1. an O vacancy in amorphous In-Ga-Zn oxide (In:Ga:Zn = 1:3:2), mean over sites: HISS + transition-state theory with r2SCAN prefactors (remark: a learned potential made the glass; not checked against measurements) log10 of the lowest-barrier hop's rate per second (charge +2, the vacancy moves, at 100 °C) 3.4, log10 of the lowest-barrier hop's rate per second (charge +2, the vacancy moves, at 250 °C) 6.2, log10 of the lowest-barrier hop's rate per second (charge +2, the vacancy moves, at 400 °C) 7.7
2. amorphous InGaZnO4, Ga atom (bonded to 5 O; 3.48 Å from the defect) at an O vacancy holding two H (charge 0; as two H on metals; the missing O was bonded to 1 Ga and 2 Zn; nearest metals Zn at 1.5 Å, Zn at 2.7 Å, Zn at 2.8 Å, Zn at 3.5 Å and Ga at 3.5 Å): LAK on r2SCAN geometries (remark: such values missed their lab check; a learned potential made the glass; the structure isn't a minimum in HSE06; includes a lasting rearrangement of the glass) quadrupole coupling C_Q of ⁷¹Ga -13.3 MHz
3. hexagonal AlTi2C (P6_3/mmc), V_Al^×: PBEsol on r2SCAN geometries (remark: not checked against measurements) formation energy (against bulk Al) 3.01 eV
4. reaction Ir(cyclo[CCH2CH2CHCHCH2CH2CH])(MeCp)* → Ir(MeCp)* + cyclo[CCH2CH2CHCHCH2CH2CH]* on Ir(211): optB88-vdW//rev-vdW-DF2 (remark: the same calculation in rev-vdW-DF2 missed its lab check) activation barrier from the adsorbed reactant 0.05 eV
5. Cl-terminated Si(111) with one Cl per top-layer Si atom, etch step (*Si)2SiCl2 + Cl2(g) → (*Si)SiCl3 + *SiCl (Cl2 breaking the Si-Si back bond; once the site has reacted with 1 Cl2), 1.15 nm² surface cell: rev-vdW-DF2//r2SCAN+rVV10 (remark: not checked against measurements; a ligand bridges two atoms, which the equation doesn't show; an adsorbed atom starts beneath the surface; includes the strain of a crowded layer; other bonds change too) reaction energy (from the separated reactants to the product) -0.73 eV
6. monoclinic ordered In0.125Al0.875N (Cm), Ni_Al, ordered compound, not a random alloy, Wyckoff site 2a, 4 × N at d_avg = 1.91 Å: hybrid DFT (HSE06) (remark: less sure for a partly filled d or f shell; the host's gap may be too narrow; this method missed its lab check) transition level above valence band (+1/0) 0.13 eV, transition level below conduction band (+1/0) 4.42 eV, transition level above valence band (0/-1) 1.85 eV, transition level below conduction band (0/-1) 2.70 eV
7. Si cluster model SiH2(OH)-Si(SiH3)3 undergoing Si-Si oxidation by aqueous peroxyacetic acid, stepwise oxidative pathway, 1 M etchant, 3 added explicit waters: LC-ωPBE-D3(BJ)/SMD//B3LYP-D4 (remark: this method missed its lab check) Gibbs energy barrier at 25 °C (largest rise from the reactants or any minimum reached first) 94.9 kJ/mol, log10 of the Eyring rate per bond in s⁻¹ (25 °C, 1 mol/L of etchant) -3.8
8. gaseous AgCl(C2Me2), C2Me2: 2-butyne: PBE0-D3(BJ) Ag-Cl distance (centre to ligand) 2.278 Å, Ag-C distance (centre to ligand) 2.257 Å, intrinsic atomic orbital charge on the central Ag 0.62 e, Bader charge on the central Ag 0.47 e